DFT results

Within LAK on r²SCAN geometries, an O atom (bonded to 1 In and 2 Ga; 3.56 Å from the defect) at interstitial H (charge -1; as H on metal; nearest metals In at 1.8 Å, In at 2.8 Å, Zn at 3.1 Å, Ga at 3.1 Å and Zn at 3.3 Å) in a-InGaZnO4 (cooling rate 270 K/ps) (remark: such values missed their lab check; a learned potential made the glass; usually not the lowest form at this charge) is found to have a ¹⁷O NMR quadrupolar coupling parameter C_Q of 4.61 MHz.
Within r2SCAN meta-GGA, an O atom (bonded to 2 Ga and 1 Zn; to 1 In and 2 Ga without the defect; 3.09 Å from the defect) at an O vacancy (charge +2; the missing O was bonded to 1 In, 1 Ga and 2 Zn; nearest metals Zn at 1.8 Å, In at 2.3 Å, Zn at 2.5 Å, Zn at 3.0 Å and Ga at 3.1 Å) in a-InGaZnO (In:Ga:Zn = 1:1:2) (remark: such values missed their lab check; a learned potential made the glass; includes a lasting rearrangement of the glass) is found to have a ¹⁷O NMR quadrupolar coupling parameter C_Q of 4.50 MHz and an EFG tensor asymmetry of 0.76.
An O atom (bonded to 3 In; to 4 In without the defect; 3.33 Å from the defect) at an O vacancy holding one H (charge -1; as H on metal; the missing O was bonded to 3 In; nearest metals In at 2.1 Å, In at 2.2 Å, In at 2.3 Å, In at 2.6 Å and In at 3.6 Å) in a-InGaZnO (In:Ga:Zn = 10:1:1) was studied in r2SCAN meta-GGA (remark: such values missed their lab check; a learned potential made the glass; it may ionize in a larger cell; metals trap two of the electrons, and in HSE06 such forms are almost never as stable as charge +1), where its ¹⁷O NMR quadrupolar coupling parameter C_Q equals 3.47 MHz and its EFG tensor asymmetry equals 0.63.
Within LAK on r²SCAN geometries, an O atom (bonded to 4 In; 3.17 Å from the defect) at interstitial H (charge -1; as a hydroxyl; nearest metals In at 2.3 Å, Zn at 2.4 Å, In at 2.6 Å, In at 2.7 Å and In at 3.4 Å) in a-InGaZnO (In:Ga:Zn = 4:1:1) (remark: such values missed their lab check; a learned potential made the glass; it may ionize in a larger cell; metals trap two of the electrons, and in HSE06 such forms are almost never as stable as charge +1; includes a lasting rearrangement of the glass) is found to have a ¹⁷O NMR quadrupolar coupling parameter C_Q of 1.88 MHz.
Within r2SCAN meta-GGA, an O atom (bonded to 3 In and 1 Ga; 2.75 Å from the defect) at an O vacancy (charge 0; the missing O was bonded to 2 In, 1 Ga and 1 Zn; nearest metals Ga at 1.7 Å, In at 2.0 Å, In at 2.2 Å, Zn at 2.2 Å and Zn at 3.1 Å) in a-InGaZnO (In:Ga:Zn = 2:1:1) (remark: such values missed their lab check; a learned potential made the glass; it may ionize in a larger cell) is found to have a ¹⁷O NMR quadrupolar coupling parameter C_Q of -2.09 MHz and an EFG tensor asymmetry of 0.47.
An O atom (bonded to 2 In and 1 Ga; 2.54 Å from the defect) at an O vacancy holding two H (charge 0; as two H on metals; the missing O was bonded to 1 In and 2 Ga; nearest metals Ga at 1.9 Å, In at 2.4 Å, In at 3.1 Å, Ga at 3.3 Å and Ga at 3.4 Å) in amorphous In-Ga oxide (In:Ga = 1:2) was studied in HSE06 on r²SCAN geometries (remark: such values missed their lab check; a learned potential made the glass; includes a lasting rearrangement of the glass), where its ¹⁷O NMR quadrupolar coupling parameter C_Q equals 3.89 MHz.
Within LAK on r²SCAN geometries, an O atom (bonded to 1 In and 3 Zn; 3.93 Å from the defect) at interstitial H (charge -1; as H on metal; nearest metals In at 1.8 Å, Ga at 2.7 Å, Ga at 2.7 Å, Zn at 2.8 Å and Zn at 2.9 Å) in a-InGaZnO (In:Ga:Zn = 1:3:2) (remark: such values missed their lab check; a learned potential made the glass; usually not the lowest form at this charge) is found to have a ¹⁷O NMR quadrupolar coupling parameter C_Q of -2.19 MHz.
An O atom (neighbours Zn at 1.89 Å (which has 4 O), Zn at 1.94 Å (4 O), In at 2.02 Å (6 O); 3.25 Å from the defect) at an O vacancy holding one H (charge -1; as H on metal; the missing O was bonded to 2 In and 1 Ga; nearest metals Ga at 1.7 Å, In at 2.1 Å, Zn at 2.7 Å, In at 3.4 Å and Zn at 3.5 Å) in a-InGaZnO (In:Ga:Zn = 4:2:3) was studied in r2SCAN meta-GGA (remark: such values missed their lab check; a learned potential made the glass; it may ionize in a larger cell; metals trap two of the electrons, and in HSE06 such forms are almost never as stable as charge +1; includes a lasting rearrangement of the glass), where its ¹⁷O NMR quadrupolar coupling parameter C_Q equals 4.28 MHz and its EFG tensor asymmetry equals 0.63.